Crystal; Symmetry; Case; Method; Remark; Hall carrier density at 295 K from the absolute value of the average Hall coefficient [×10²² cm⁻³]; μ_H(295 K) per nm of mean free path [cm2/V·s]
Ti4P3; I-43d; r2SCAN structure; LAK + Boltzmann transport with a constant mean free path; the same calculation in r2SCAN missed its lab check; 1.84; 2.09
Pt5Al3; Pbam; DFT-r2SCAN optimised structure, c_0 < a_0 < b_0; r²SCAN + Boltzmann transport with a constant mean free path; this method missed its lab check; 1.11; 2.84
Sr2Cu6P5; I4/mmm; crystal structure from r2SCAN; HSE06 + Boltzmann transport with a constant mean free path; the same calculation in r2SCAN missed its lab check; 0.367; 4.93
CaCu5-type LaCu5; -; crystal structure from r2SCAN; r²SCAN + Boltzmann transport with a constant mean free path; "this method missed its lab check; so anisotropic that a polycrystal's value can lie far from the mean"; 2.17; 2.86
ZrAu4; Pnma; r2SCAN structure, axes b < a < c; r²SCAN with spin–orbit coupling + Boltzmann transport with a constant mean free path; the same calculation in r2SCAN missed its lab check; 2.87; 0.965
LaPd2Sb2; P4/nmm; r2SCAN structure; r²SCAN + Boltzmann transport with a constant mean free path; this method missed its lab check; 2.38; 1.22
B2 HfRu; Pm-3m; r2SCAN structure; r²SCAN with spin–orbit coupling + Boltzmann transport with a constant mean free path; the same calculation in r2SCAN missed its lab check; 1.51; 1.72
CoBe12; I4/mmm; crystal structure from r2SCAN; PBEsol + Boltzmann transport with a constant mean free path; the same calculation in r2SCAN missed its lab check; 3.52; 0.905
HfRhGe; Pnma; structure optimized with r2SCAN, axes chosen so that c > a > b; r²SCAN with spin–orbit coupling + Boltzmann transport with a constant mean free path; the same calculation in r2SCAN missed its lab check; 7.63; 0.474
Ti2GaN; P63/mmc; r2SCAN structure; HSE06 + Boltzmann transport with a constant mean free path; the same calculation in r2SCAN missed its lab check; 1.91; 2.08
Ti2Cd; I4/mmm; crystal structure from r2SCAN; HSE06 + Boltzmann transport with a constant mean free path; the same calculation in r2SCAN missed its lab check; 1.38; 1.98
Heusler Ni2NbGa; -; crystal structure from r2SCAN; r²SCAN + Boltzmann transport with a constant mean free path; "this method missed its lab check; the lattice has imaginary phonons at 295 K in one or more functionals"; 2.08; 2.40
NiAs-type IrSn; -; crystal structure from r2SCAN; PBEsol + Boltzmann transport with a constant mean free path; the same calculation in r2SCAN missed its lab check; 6.82; 0.827
CaCoSi; P4/nmm; crystal structure from r2SCAN; r²SCAN + Boltzmann transport with a constant mean free path; "this method missed its lab check; without dispersion, so weakly bound layers or chains may lie too far apart"; 1.94; 1.95
LaRh2Ge2; I4/mmm; crystal structure from r2SCAN; r²SCAN with spin–orbit coupling + Boltzmann transport with a constant mean free path; "the same calculation in r2SCAN missed its lab check; so anisotropic that a polycrystal's value can lie far from the mean"; 11.2; 0.334
Hf3Au2Al; Fd-3m; crystal structure from r2SCAN; r²SCAN + Boltzmann transport with a constant mean free path; "this method missed its lab check; the bands' parts of the mean Hall coefficient nearly cancel, so unequal scattering could change even its sign"; 2.23; 0.921